Computed values

HSE06 run on orthorhombic FeAlF5 (iron aluminum fluoride) in #71 finished: HSE06 band gap reduction on ferromagnetic spin alignment = 0.02 eV, HSE06 electronic gap with all magnetic moments aligned parallel = 4.59 eV
HSE06 run on orthorhombic potassium manganese fluoride in #63 finished: HSE06 band gap reduction on ferromagnetic spin alignment = 0.81 eV, HSE06 electronic gap with all magnetic moments aligned parallel = 4.43 eV
HSE06 run on NiPoF6 in R-3 finished: HSE06 band gap reduction on ferromagnetic spin alignment = 0.50 eV, HSE06 electronic gap with all magnetic moments aligned parallel = 5.08 eV
HSE06 run on tetragonal potassium chromium trifluoride in #140 finished: HSE06 band gap reduction on ferromagnetic spin alignment = 0.41 eV, HSE06 electronic gap with all magnetic moments aligned parallel = 3.07 eV
HSE06 run on elpasolite CrNaRb2F6 finished: HSE06 band gap reduction on ferromagnetic spin alignment = 0.16 eV, HSE06 electronic gap with all magnetic moments aligned parallel = 5.84 eV
HSE06 run on tetragonal yttrium chromate(V) in #88 finished: HSE06 band gap reduction on ferromagnetic spin alignment = 0.27 eV, HSE06 electronic gap with all magnetic moments aligned parallel = 1.91 eV
HSE06 run on rhombohedral HgMnO3 (mercury manganese oxide) in #167 finished: HSE06 band gap reduction on ferromagnetic spin alignment = 0.19 eV, HSE06 electronic gap with all magnetic moments aligned parallel = 0.93 eV
HSE06 run on FeGeF8 in C2/m finished: HSE06 band gap reduction on ferromagnetic spin alignment = 0.65 eV, HSE06 electronic gap with all magnetic moments aligned parallel = 2.59 eV
HSE06 run on tetragonal RbCrF4 (rubidium chromium fluoride) in #127 finished: HSE06 band gap reduction on ferromagnetic spin alignment = 0.64 eV, HSE06 electronic gap with all magnetic moments aligned parallel = 4.36 eV
HSE06 run on fluorite-type manganese(II) fluoride finished: HSE06 band gap reduction on ferromagnetic spin alignment = 0.69 eV, HSE06 electronic gap with all magnetic moments aligned parallel = 4.61 eV
HSE06 run on monoclinic LiFeF4 (lithium iron fluoride) in #13 finished: HSE06 band gap reduction on ferromagnetic spin alignment = 0.34 eV, HSE06 electronic gap with all magnetic moments aligned parallel = 5.02 eV
HSE06 run on orthorhombic iron tetrafluoride in #64 finished: HSE06 band gap reduction on ferromagnetic spin alignment = 1.16 eV, HSE06 electronic gap with all magnetic moments aligned parallel = 1.94 eV